YSbO4 in I41/amd by r2SCAN => hole effective mass mh* harmonically averaged over directions 1.800 mₑ
Hf2ZrS6 in P-3m1 by PBE => hole effective mass mh* harmonically averaged over directions 0.658 mₑ
triclinic Al₂GaInOS₅ in #1, +3% biaxial strain in the (001) plane, other dimensions held by PBEsol (remark: doubtful) => hole effective mass mh* harmonically averaged over directions 1.055 mₑ
hexagonal CCaFKO₃ in #187, +1% biaxial strain in the (0001) plane by revTPSS (remark: doubtful) => hole effective mass mh* harmonically averaged over directions 1.532 mₑ
tetragonal BiNaO₆Sn₂ in #99 by PBE (remark: doubtful) => hole effective mass mh* harmonically averaged over directions 1.984 mₑ
ordered Hf₀.₅Zr₀.₅Se₂, two-dimensional structure, +1% biaxial strain in its plane by PBEsol => hole effective mass mh* harmonically averaged over directions 0.168 mₑ, strain energy 1.994 meV per atom, mean in-plane 2D stress (positive = tensile) 0.814 N/m
rhombohedral BiSSbTe₂ in #160, +2% biaxial strain in the (0001) plane, other dimensions held by LDA (remark: doubtful: the gap is so narrow that the bands may be inverted) => hole effective mass mh* harmonically averaged over directions 0.079 mₑ
monoclinic CoNa₂O₄Sn in #12, +2% biaxial strain in the (001) plane, other dimensions held by r2SCAN (remark: doubtful) => hole effective mass mh* harmonically averaged over directions 7.460 mₑ
orthorhombic GeHfO₈Si₂ in #44, -1% biaxial strain in the (001) plane by AM05 => hole effective mass mh* harmonically averaged over directions 1.511 mₑ
LiNa3O2 in R-3m by PBEsol (remark: doubtful) => hole effective mass mh* harmonically averaged over directions 3.259 mₑ
rhombohedral ordered ScIn₀.₅Ga₀.₅O₃ in #146 by PBE (remark: doubtful) => hole effective mass mh* harmonically averaged over directions 1.500 mₑ
monoclinic ordered Ge₀.₁₂₅Si₀.₈₇₅C in #6, on the lattice of SnSi7C8 by TPSS => hole effective mass mh* harmonically averaged over directions 0.630 mₑ
defect chalcopyrite Al₂CdS₄, at 6 GPa by PBEsol => hole effective mass mh* harmonically averaged over directions 0.494 mₑ
monoclinic ordered SnS₁.₅Se₀.₅ in #8 by PBE+D3(BJ) => hole effective mass mh* harmonically averaged over directions 0.944 mₑ
trigonal MoO₉W₂ in #164 by r2SCAN (remark: doubtful) => hole effective mass mh* harmonically averaged over directions 1.700 mₑ
GaTe, two-dimensional structure, +2.4% biaxial strain in its plane by PBE => hole effective mass mh* harmonically averaged over directions 1.249 mₑ, strain energy 8.035 meV per atom, mean in-plane 2D stress (positive = tensile) 1.479 N/m
TiSiO4 in P2, at 5 GPa by AM05 (remark: doubtful) => hole effective mass mh* harmonically averaged over directions 3.010 mₑ
Pb2ZrSnO6 in P4mm by r2SCAN => hole effective mass mh* harmonically averaged over directions 0.674 mₑ
tetragonal LuO₆ScY₂ in #121 by PBEsol (remark: doubtful) => hole effective mass mh* harmonically averaged over directions 1.151 mₑ
TiSi2O6 in C2, +1% biaxial strain in the (100) plane, other dimensions held by PBEsol => hole effective mass mh* harmonically averaged over directions 2.648 mₑ, strain energy 0.052 meV per atom, half-trace of the in-plane stress tensor (compression negative) 0.440 GPa
HgZnPI in Pmm2, -1% biaxial strain in the (001) plane by mBJ (remark: doubtful) => hole effective mass mh* harmonically averaged over directions 0.483 mₑ
orthorhombic ordered Ba₀.₅Ca₀.₅Hf₀.₅Zr₀.₅O₃ in #47 by r2SCAN (remark: doubtful) => hole effective mass mh* harmonically averaged over directions 1.253 mₑ
tetragonal CaO₆PbTi₂ in #121 by LDA (remark: doubtful) => hole effective mass mh* harmonically averaged over directions 0.959 mₑ
Cs3NbO8 in I-42m by r²SCAN+D3(BJ) (remark: doubtful) => hole effective mass mh* harmonically averaged over directions 5.311 mₑ